DFT results

HfNbO4 (Cmmm), at p = 8 GPa / GGA-PBEsol / atomic volume 11.7 Å³/atom
B$_{3}$InN$_{2}$P$_{2}$ (P3m1, No. 156) / PBE+D3(BJ) / near-Fermi-level density of states (DOS, window half-width ≈ 0.2 eV) 0.213 states/eV per atom
intermetallic TiCo$_{2}$Ni (P4/mmm, No. 123) / LDA / net magnetization 0.26 μB per atom
Sn2GeSi (P-4m2), +0.5% biaxial strain in the (001) plane / GGA-PBEsol (remark: without LO-TO splitting) / highest phonon wavenumber at q = 0 (without LO–TO splitting) 329 cm^-1
Cs$_{2}$AuInI$_{6}$ (cesium gold indium iodide) (Pmn2$_{1}$, No. 31) / GGA-PBE / atomic volume 46.6 Å³/atom
hafnium germanate (P$\bar{4}$2$_{1}$m, No. 113), +2.4% biaxial strain in the (001) plane / GGA-PBEsol / unit-cell parameter a 4.725 Å / lattice parameter c 6.042 Å / ρ$_{calc}$ 7.758 g/cc / mean nearest-neighbor separation 1.937 Å / shortest Hf–neighbor distance in the first coordination shell 2.048 Å / largest Hf–ligand distance in the first coordination shell 2.092 Å
AlPb$_{2}$TaO$_{6}$ (aluminum lead tantalum oxide) (Pmm2, No. 25) / GGA-PBE (remark: doubtful: it includes the strain energy of another functional's geometry) / enthalpy of formation -2.18 eV atom⁻¹
ordered Ge$_{0.0625}$Si$_{0.9375}$ (Amm2, No. 38), +1.5% biaxial strain in the (010) plane, other dimensions held / PBE0@PBE / calculated energy gap 1.77 eV